Computed values

(001) bismuth antimonate surface (No. 2) | r²SCAN | E$_{surf}$: 0.61 J/m2
(150) LaAg$_4$Ga$_2$ surface (No. 65) | r²SCAN | E$_{surf}$: 0.99 J/m2
Sc3PtCu2 (P-3m1), (11-20) surface | r²SCAN | E$_{surf}$: 1.41 J/m2
(023) Ti$_4$AlN$_2$ surface (No. 63) | r²SCAN | E$_{surf}$: 2.06 J/m2
Ti3Pt (Pm-3n), (110) surface | r²SCAN | E$_{surf}$: 2.28 J/m2
(10$\bar{1}$1) W$_5$N$_6$ surface (No. 193) | r²SCAN | E$_{surf}$: 2.07 J/m2
hemimorphite (Zn$_4$Si$_2$O$_7$(OH)$_2$·H$_2$O), (100)-oriented surface | r²SCAN | E$_{surf}$: 0.74 J/m2
(0001) Sn$_3$Te$_4$ surface (No. 166) | r2SCAN+rVV10 | E$_{surf}$: 0.17 J/m2
(10$\bar{1}$2) Sc$_2$SbTe surface (No. 194) | r²SCAN | E$_{surf}$: 0.83 J/m2
(001) TiCuSiAs surface (No. 129) | PBEsol | E$_{surf}$: 1.40 J/m2
(111) LaCuTe$_2$ surface (No. 14) | r²SCAN | E$_{surf}$: 0.37 J/m2
(11$\bar{1}$) Zn$_3$Al$_2$Te$_6$ surface (No. 5) | r2SCAN+rVV10 | E$_{surf}$: 0.53 J/m2
(101) Cu$_2$Ga$_2$Te$_3$S surface (No. 5) | r2SCAN+rVV10 | E$_{surf}$: 0.53 J/m2
(10$\bar{1}$) Ag$_2$CdSiS$_4$ surface (No. 7) | r2SCAN+rVV10 | E$_{surf}$: 0.55 J/m2
Ca2PbO4 (Pbam), (011) surface | r2SCAN+rVV10 | E$_{surf}$: 1.42 J/m2
MnCo5Al4 (P4/mmm), (105) surface | r²SCAN | E$_{surf}$: 2.37 J/m2
(221) La$_3$GdO surface (No. 221) | r2SCAN+rVV10 | E$_{surf}$: 1.07 J/m2
(10$\bar{1}$) Mg$_2$Sn$_2$AsP$_3$ surface (No. 5) | r2SCAN+rVV10 | E$_{surf}$: 1.01 J/m2
(103) Mn$_4$RuGa$_5$ surface (No. 123) | r²SCAN | E$_{surf}$: 1.31 J/m2
(10$\bar{1}$) Cu$_2$InAlSeS$_3$ surface (No. 1) | r²SCAN | E$_{surf}$: 0.51 J/m2
(011) Sr$_2$SnBi$_2$ surface (No. 36) | r2SCAN+rVV10 (remark: may be polar) | E$_{surf}$: 0.57 J/m2
A15 V3Si (Pm-3n), (221) surface | r²SCAN | E$_{surf}$: 2.63 J/m2
(111) CuGeON surface (No. 26) | r2SCAN+rVV10 (remark: may be polar) | E$_{surf}$: 1.51 J/m2
(110) rutile magnesium difluoride surface | r²SCAN | E$_{surf}$: 0.78 J/m2